{"formula": "Al9Si", "sg": "P4/m", "xc": "DFT (r2SCAN)", "density ρ [g/cm3]": 2.87, "energy above the convex hull of competing phases [meV/atom]": 60, "E_coh [eV atom⁻¹]": 3.64, "N(EF) [per eV per atom]": 0.37}
{"formula": "NiSi₃P₄", "sg": "I4̄2m", "xc": "hybrid DFT (HSE06)", "calculated direct gap Eg^dir [eV]": 1.00}
{"formula": "Li₂MnO₂F", "sg": "C2/m", "xc": "r2SCAN+U", "density ρ [g/cm3]": 3.73, "energy above the convex hull of competing phases [meV/atom]": 20}
{"formula": "CsNaBaH₄", "sg": "I4mm", "xc": "DFT (r2SCAN)", "net magnetization [Bohr magnetons per atom]": 0.00}
{"formula": "neodymium tribromide (NdBr₃)", "sg": "R3̄", "xc": "r2SCAN+rVV10", "volume [Å³/atom]": 37.4}
{"formula": "NaN3", "sg": "Pmmn", "xc": "an optimally tuned hybrid (PBE-based)", "calculated optimally tuned hybrid-functional separation between the lowest direct gap and the fundamental gap [eV]": 0.12, "tuned short-range exact-exchange admixture [%]": 44.6, "mean-square spread of the Wannier orbital chosen for optimal tuning [Å²]": 2.33}
{"formula": "Cd(OH)Br", "sg": "C2/m", "xc": "r2SCAN+rVV10", "net magnetization [Bohr magnetons per atom]": 0.00}
{"formula": "KIrSe₂", "sg": "R3̄m", "xc": "DFT (r2SCAN)", "calculated VBM–CBM gap [eV]": 1.23}